First-principles data

With r²SCAN, we obtain for a Zn atom (bonded to 4 O; 2.37 Å from the defect) at interstitial H (charge -1; as a hydroxyl; nearest metals Zn at 2.3 Å, Zn at 2.4 Å, Zn at 2.6 Å, Zn at 2.7 Å and Ga at 3.0 Å) in Ga-Zn-O in the amorphous phase (Ga:Zn at. ratio 1:2) (remark: not checked against measurements; a learned potential made the glass; metals trap two of the electrons, and in HSE06 such forms are almost never as stable as charge +1; includes a lasting rearrangement of the glass; without the cell's charged background, about 0.2 eV higher per unit of positive charge; with the core hole its sign may differ) a Zn 1s binding energy shift without final-state effects, relative to the Zn average in the defect-free film of 0.18 eV and an initial-state contribution to the Zn 1s binding energy shift, referenced to the same atom with no defect present of 0.34 eV.
Calculations on a Zn atom (bonded to 4 O; 3.73 Å from the defect) at an O vacancy holding one H (charge +1; as H on metal; the missing O was bonded to 4 Zn; nearest metals Zn at 1.9 Å, Zn at 2.0 Å, Zn at 2.0 Å, Zn at 2.6 Å and In at 3.0 Å) in In-Zn-O in the amorphous phase (In:Zn at. ratio 1:5) with r²SCAN (remark: not checked against measurements; a learned potential made the glass; without the cell's charged background, about 0.2 eV higher per unit of positive charge; with the core hole its sign may differ) yield a Zn 1s binding energy shift without final-state effects, relative to the Zn average in the defect-free film of -0.06 eV and an initial-state contribution to the Zn 1s binding energy shift, referenced to the same atom with no defect present of 0.10 eV.
Calculations on a Zn atom (bonded to 4 O; 2.78 Å from the defect) at interstitial H (charge -1; as H on metal; nearest metals Zn at 1.6 Å, Zn at 2.2 Å, Zn at 2.4 Å, Zn at 2.8 Å and Ga at 2.8 Å) in Ga-Zn-O in the amorphous phase (Ga:Zn at. ratio 1:1) with r²SCAN (remark: not checked against measurements; a learned potential made the glass; usually not the lowest form at this charge; includes a lasting rearrangement of the glass; without the cell's charged background, about 0.2 eV higher per unit of positive charge; with the core hole its sign may differ) yield a Zn 1s binding energy shift without final-state effects, relative to the Zn average in the defect-free film of 0.17 eV and an initial-state contribution to the Zn 1s binding energy shift, referenced to the same atom with no defect present of -0.28 eV.
With r²SCAN, we obtain for a Zn atom (bonded to 5 O; to 4 O without the defect; 2.64 Å from the defect) at interstitial H (charge -1; as a hydroxyl; nearest metals Zn at 2.4 Å, In at 2.5 Å, Zn at 2.6 Å, In at 2.8 Å and In at 3.1 Å) in In-Zn-O in the amorphous phase (In:Zn at. ratio 2:1) (remark: not checked against measurements; a learned potential made the glass; metals trap two of the electrons, and in HSE06 such forms are almost never as stable as charge +1; includes a lasting rearrangement of the glass; without the cell's charged background, about 0.2 eV higher per unit of positive charge; with the core hole its sign may differ) a Zn 1s binding energy shift without final-state effects, relative to the Zn average in the defect-free film of 0.05 eV and an initial-state contribution to the Zn 1s binding energy shift, referenced to the same atom with no defect present of -0.19 eV.